{"compound": "BaAg2SnTe2SSe", "space_group": "P1", "method": "r2SCAN", "remark": "doubtful: the cell and its end members may not have kept one structure", "mixing enthalpy with respect to P1 BaAg2SnS3Se and P1 BaAg2SnTe3Se [meV per atom]": 12.49}